Simulation summary

MgBeZn₂Te₄ (space group P3m1, #156), neutral missing Te atom (next to 3 Mg and 1 Zn), 32 atoms per supercell, pure elements as reference by PET-OMAD-S (machine-learned potential) → formation energy E_f 2.75 eV
shandite Co₃Sn₂Se₂ (space group R-3m, #166), neutral antisite Co on the Se sublattice, 28 atoms per supercell, pure elements as reference by r2SCAN+rVV10 (remark: doubtful: it includes the strain energy of another functional's geometry) → formation energy E_f 2.73 eV
MoPAs (space group C2/m, #12), neutral antisite Mo on the As sublattice, 36 atoms per supercell, pure elements as reference by HSE06 (remark: doubtful: it includes the strain energy of another functional's geometry) → formation energy E_f 2.55 eV
Pt₄Ag₅ (space group I4/mmm, #139), neutral antisite Pt on the Ag sublattice (next to 6 Ag and 6 Pt), 27-atom host supercell, Ag-rich regime by PBEsol → formation energy E_f 0.03 eV
Al8PAs5Sb2 (space group Cm), neutral As-on-Al antisite (site 8 of 8), 48-atom cell, from the pure elements by r2SCAN → formation energy E_f 1.82 eV
SrCo₃B₂ (space group P6/mmm, #191), neutral missing Sr atom, 36 atoms per supercell, pure elements as reference by PBEsol → formation energy E_f 0.11 eV
CsRbK2Cl4 (space group P2/m), neutral K vacancy (site 2 of 2), 32-atom cell, from the pure elements by PBEsol → formation energy E_f 5.34 eV
LuSi2TaO8 (space group I-4m2), neutral O vacancy (site 1 of 2), 36-atom cell, from the pure elements by HSE06 → formation energy E_f 5.90 eV
ordered Ta₀.₅Nb₀.₅Mo₃ (space group P4/mmm, #123), neutral antisite Nb on the Mo sublattice (site 3 of 3), 32 atoms per supercell, pure elements as reference by mBEEF (remark: doubtful: it includes the strain energy of another functional's geometry) → formation energy E_f 0.00 eV
ZrTaSn2Se8 (space group P2/m), neutral Sn vacancy, 36-atom cell, from the pure elements by PET-OMAD-S (machine-learned potential) (remark: doubtful: it includes the strain energy of another functional's geometry) → formation energy E_f 2.79 eV
K₂NaInI₄ (space group P2/m, #10), neutral antisite I on the In sublattice, 32 atoms per supercell, pure elements as reference by HSE06 → formation energy E_f 1.36 eV
Mg4Au3Bi (space group R-3m), neutral B interstitial, 32-atom cell, from the pure elements by HSE06 (remark: doubtful: it includes the strain energy of another functional's geometry) → formation energy E_f 2.38 eV
MgSc₃Au₂ (space group P4/mmm, #123), neutral antisite Mg on the Sc sublattice (14-fold site), 54 atoms per supercell, pure elements as reference by rMS-RPBEl (remark: doubtful: it includes the strain energy of another functional's geometry) → formation energy E_f 0.29 eV
MnRu2As (space group Fm-3m), neutral H interstitial, 32-atom cell, from the pure elements by PET-OMat-S (machine-learned potential) → formation energy E_f 1.07 eV
ZrTi₅C₆ (space group P4/mmm, #123), neutral missing Zr atom, 48 atoms per supercell, pure elements as reference by HSE06 (remark: doubtful: it includes the strain energy of another functional's geometry) → formation energy E_f 9.91 eV
La2ZnO2 (space group I4/mmm), neutral La interstitial, 25-atom cell, from the pure elements by r2SCAN → formation energy E_f 2.46 eV
PdAu2Zn2 (space group R-3m), neutral Pd vacancy, 35-atom cell, from the pure elements by r2SCAN+SOC (remark: doubtful: it includes the strain energy of another functional's geometry) → formation energy E_f 1.12 eV
Al₈N₇P (space group Cm, #8), neutral missing N atom (site 6 of 7), 32 atoms per supercell, pure elements as reference by MACE-MPA-0+D3(BJ) (machine-learned potential) → formation energy E_f 4.22 eV
CsKSiH₆ (space group F-43m, #216), neutral K self-interstitial, 72 atoms per supercell, pure elements as reference by MS1 (remark: doubtful: it includes the strain energy of another functional's geometry) → formation energy E_f 1.20 eV
La₃ScSn₁₂ (space group P4/mmm, #123), neutral missing Sn atom (site 1 of 5), 32 atoms per supercell, pure elements as reference by PBEsol (remark: doubtful) → formation energy E_f 1.09 eV
Cr5S8 (space group C2/m), neutral N interstitial, 26-atom cell, Cr-rich by rMS-RPBEl (remark: not the ground state; doubtful: it includes the strain energy of another functional's geometry) → formation energy E_f 2.87 eV
Hf₂ZrSn₂S₁₀ (space group Cm, #8), neutral missing S atom (site 3 of 10), 30 atoms per supercell, pure elements as reference by r2SCAN+rVV10 (remark: doubtful: it includes the strain energy of another functional's geometry) → formation energy E_f 2.87 eV
LaY₂Lu₃O₉ (space group Cm, #8), neutral La self-interstitial, 30 atoms per supercell, pure elements as reference by optB88-vdW (remark: doubtful: it includes the strain energy of another functional's geometry) → formation energy E_f 7.09 eV
WTi2Si2C5 (space group R3m), neutral Si vacancy (site 1 of 2), 40-atom cell, from the pure elements by r2SCAN → formation energy E_f 6.24 eV
ordered Ti₂Ga₀.₅Al₀.₅N (space group P-6m2, #187), neutral missing Al atom, 32 atoms per supercell, pure elements as reference by PBEsol → formation energy E_f 3.24 eV
Ga2Al4N3As3 (space group P3m1), neutral Ga vacancy (4-fold site), 36-atom cell, from the pure elements by r2SCAN → formation energy E_f 0.62 eV
TcF₂Cl₂ (space group Cmmm, #65), neutral missing Cl atom, 30 atoms per supercell, pure elements as reference by rVV10 → formation energy E_f 2.89 eV
Pd4GaAl3 (space group R3), neutral Pd-on-Ga antisite, 32-atom cell, from the pure elements by WC (remark: doubtful: it includes the strain energy of another functional's geometry) → formation energy E_f 1.21 eV
WPt₉Cu₂ (space group P4/mmm, #123), neutral antisite Cu on the Pt sublattice (site 3 of 4), 48 atoms per supercell, pure elements as reference by r2SCAN+SOC (remark: doubtful: it includes the strain energy of another functional's geometry) → formation energy E_f -0.01 eV
MgPb₂SnS₄ (space group P-1, #2), neutral Mg self-interstitial, 32 atoms per supercell, pure elements as reference by PBEsol (remark: doubtful) → formation energy E_f 1.06 eV
BaAg₃Te₃ (space group R-3, #148), neutral missing Ba atom, 28 atoms per supercell, pure elements as reference by vdW-DF2 (remark: doubtful: it includes the strain energy of another functional's geometry) → formation energy E_f 4.43 eV
TlIO4 (space group I41/a), neutral O vacancy, 24-atom cell, from the pure elements by PBEsol → formation energy E_f -0.26 eV